CoIn2Se4 (I-42m) | r2SCAN+rVV10 | average Bader volume of Co: 14.5 Å^3 | average Bader volume of In: 20.9 Å^3 | average Bader volume of Se: 32.6 Å^3
C8H7Cl4N2O2 (P2_1/m) | r2SCAN+rVV10 | average Bader volume of C: 8.3 Å^3 | average Bader volume of H: 3.6 Å^3 | average Bader volume of O: 15.2 Å^3 | average Bader volume of N: 17.8 Å^3 | average Bader volume of Cl: 26.6 Å^3